{"compound": "KLiMgS2", "space_group": "No. 119", "method": "MACE-MPA-0+D3(BJ) (machine-learned potential)", "cell volume per atom [Å^3/atom]": 21.6}